Simulation summary

Calculations on rhombohedral Sr3CdO4 (R-3c) with r2SCAN meta-GGA yield an incompressibility of 86 GPa.